formula, case, method, remark, standard deviation over sites of the formation energy (charge 0) [eV]
N-for-O substitution in amorphous In-Ga oxide with 1 In to every 2 Ga, "Fermi level at Ec, μ referenced to ½E[N2] and ½E[O2]", DD-PBE0, "a learned potential made the glass; not checked against measurements, and a related check on crystals missed; a single hole may be bound too weakly", 0.34